compound & symmetry & system & functional & remark & result \\
\hline
TaZr$_3$Y$_3$N$_8$ & R$\bar{3}$m, no. 166 & Ta$_{i}^{0}$, 60-atom supercell, elemental reference states & HSE06 & doubtful: it includes the strain energy of another functional's geometry & formation energy E$_f$ 0.19 eV \\
Sc4Pt2AgZn & R-3m & (11-20) surface, 4.7 Å film & r2SCAN & - & N(E) within ~0.2 eV of E$_F$ 0.851 states/eV per atom \\